Computed values

Formula & Space group & System & Theory & Remark & Result \\
\hline
a-Ba0.8La0.2O1.1/GaN gate stack & - & - & r²SCAN & a learned potential made the glass & ρ (insulator) 5.394 g/cm³; electronic contribution to the insulator's dielectric constant 3.766 \\
CeAmIn6 & P4/mmm, #123 & - & r²SCAN & - & number of electrons in occupied 5d states per Ce atom 2.6; occupied Ce 5d band center relative to the Fermi level -2.09 eV; number of electrons in occupied 4f states per Ce atom 1.1; occupied Ce 4f band center relative to the Fermi level -0.40 eV; number of electrons in occupied 6d states per Am atom 2.5; occupied Am 6d band center relative to the Fermi level -2.63 eV \\
Cu2HgSnSe4 & Pmn21, #31 & conduction-band electrons & r2SCAN with spin–orbit coupling & The undoped crystal's own electrons and holes change the coefficient by 10 μV/K or more up to 10¹⁸ per cm³ at 300 K, up to 10¹⁹ at 600 K and up to 10¹⁹ at 900 K, and the second set's often at heavier doping and lower temperature too. Those values hang on the gap, and on giving electrons and holes the same relaxation time. r2SCAN can close a real gap & highest power factor normalised by the relaxation time at 900 K with a Seebeck coefficient of magnitude no less than 100 microvolts per K 14 ×10¹⁰ W/(m K² s) \\
VO2Te & C2/m & - & r²SCAN & - & Curie temperature 131 K \\
Ge3N4 & I-43d, #220 & calculated at 300 K & r²SCAN & - & frequency at 50% cumulative lattice thermal conductivity for 100 nm grains 166 cm-1; frequency at 90% cumulative lattice thermal conductivity for 100 nm grains 327 cm-1 \\
Zr3Fe2Cu & P4/mmm, #123 & - & r²SCAN & - & AU 1.1 \\
Ni3Sn4(100) [C2/m]/ZnS(100) [F-43m] interface & - & - & r2SCAN+rVV10 & this method failed a lab check: work of separation & work of separation 1.10 J/m² \\
Sr8N4F3 & C2/m, #12 & - & r²SCAN & - & number of electrons in occupied 2p states per N atom 4.8; occupied N 2p band centre relative to the VBM -1.16 eV; number of electrons in occupied 2p states per F atom 5.8; occupied F 2p band centre relative to the VBM -7.37 eV \\
Sc2OsZn & P4/mmm, #123 & Os-189 Moessbauer spectrometry & r²SCAN & - & quadrupolar coupling constant at the Os nucleus 13.09 mm/s; EFG tensor eigenvalue Vzz for Os 18.4 ×10²¹ V/m²; asymmetry parameter of the electric field gradient at Os 0.00 \\
MnRh2 & Pnma, #62 & - & r2SCAN with spin–orbit coupling & - & magnetic anisotropy energy density 1.77 MJ/m³; E_MCA 0.45 meV per magnetic atom \\
Y3Sc3RhSi2 & Amm2, #38 & - & r²SCAN & - & DOS at the Fermi level 0.41 per eV per atom; γ_band 8.73 mJ/(mol K²) \\
Y3IrPtAl2Sn2 & Amm2, #38 & - & r²SCAN & - & EFG tensor eigenvalue Vzz for Ir 22.5 ×10²¹ V/m²; asymmetry parameter of the electric field gradient at Ir 0.42; magnitude of e²qQ/h at the Ir site 443 MHz; position of the highest-frequency peak in the iridium NQR spectrum 228 MHz; EFG tensor eigenvalue Vzz for Pt -3.89 ×10²¹ V/m²; asymmetry parameter of the electric field gradient at Pt 0.13 \\
rhombohedral LaAlO3 & R-3c & Zr on La's site, in the growth that favours it most & r2SCAN with HSE06 band edges & - & formation energy ΔEf with the Fermi level at the center of the bandgap 0.56 eV \\
VPdAsO & P4/nmm & - & r2SCAN with spin–orbit coupling & - & magnetic anisotropy energy density 0.0080 MJ/m³; E_MCA 0.0030 meV per magnetic atom \\
Zn3InAlO6 & R3m, #160 & - & r2SCAN with spin–orbit coupling & - & undoped electrical conductivity over relaxation time at 900 K 7.4e-05 ×10¹⁸ per Ω m s \\
Sr4Au3Zn & Pmm2, #25 & - & r²SCAN & - & lowest plasmon energy ħω_pl 7.67 eV \\
CoPt6Ge & Fmmm, #69 & - & r2SCAN with spin–orbit coupling & - & Co orbital moment for magnetization along the b axis 0.075 μB; Co orbital magnetic moment (spin quantization axis along c) 0.030 μB \\
W2C(010) [Pbcn]/Ca2Ge(001) [Pnma] interface & - & - & r2SCAN+rVV10 & this method failed a lab check: work of separation & work of separation 2.49 J/m² \\
4H-AlN & P63mc & Al on N's site, site 2a at 0 0 0.31 & r2SCAN with HSE06 band edges & further charges may be stable & (4+/3+) level relative to the valence band maximum 1.82 eV; (4+/3+) level's depth below the conduction band minimum 3.48 eV; (2+/+) level's depth below the conduction band minimum 2.04 eV \\
kieserite (MgSO4·H2O) & - & interstitial O, at the defect's most favorable μ limit & r2SCAN with HSE06 band edges & - & E_form at the VBM (q = +2) 1.02 eV \\
theta-Al2O3 & - & Ti substitutional on Al, Wyckoff 4i, x = 0.34, y = 0, z = 0.18, growth conditions giving the defect its lowest formation energy & r2SCAN with HSE06 band edges & - & E_form at the VBM (q = 0) 0.58 eV \\
R-3m Ba3As2O8(0001) on I4/mcm TlInSe2(110) & - & - & r2SCAN+rVV10 with HSE06 band edges & this method missed its lab check & conduction band lineup (Ba3As2O8 measured from TlInSe2) 2.76 eV \\
Ca3Au2Sn & P4/mmm, #123 & Au-197 Moessbauer spectrometry & r²SCAN & - & ΔEQ(Au) 0.85 mm/s; EFG tensor eigenvalue Vzz for Au 7.99 ×10²¹ V/m²; asymmetry parameter of the electric field gradient at Au 0.00 \\
BaTb2Mn2O7 & C2/m, #12 & - & r2SCAN+U & 4f moments left out & B 149 GPa \\
rhombohedral perovskite BiAlO3 & - & Al vacancy & r2SCAN with HSE06 band edges & - & (+/3-) level relative to the valence band maximum 0.96 eV; (+/3-) level's depth below the conduction band minimum 3.18 eV \\
Al7BN8 & Cm, #8 & vanadium substitutional on Al, 4b lattice site, (x, y, z) = (0.34, 0.24, 0.17), growth limit where this defect forms most easily & r2SCAN with HSE06 band edges & - & E_form at the VBM (q = +1) -1.28 eV \\
Sc5HfIr6 & Immm, #71 & - & r²SCAN & - & EFG tensor eigenvalue Vzz for Hf 2.26 ×10²¹ V/m²; asymmetry parameter of the electric field gradient at Hf 0.69; magnitude of e²qQ/h at the Hf site 185 MHz; position of the highest-frequency peak in the hafnium NQR spectrum 37.5 MHz \\
SrCr2F6 & C2/m & - & r2SCAN with spin–orbit coupling & - & chromium orbital moment m_orb for the [1 0 −0.80] spin direction -0.033 μB; chromium orbital moment m_orb for the [0.63 0 1] spin direction -0.010 μB \\
TbVO3 & P21/c & - & r2SCAN+U & - & shear modulus 94.8 GPa; Young's modulus of elasticity 246 GPa; Poisson's ratio σ 0.30; crystallographic density Dx 7.58 g/cm³; B 201 GPa; AU 0.16 \\
WFeAl & I4mm, #107 & - & r²SCAN & - & largest spin-wave velocity 95 km/s; slowest spin-wave velocity vsw 36 km/s \\
PuNF & R-3m & - & HSE06 & - & theoretical band-gap energy 1.56 eV \\
LaTa3O9 & P21/m, #11 & holes & r2SCAN with spin–orbit coupling & - & S at carrier concentration 1e+21 cm⁻³ and T = 300 K 174 μV/K \\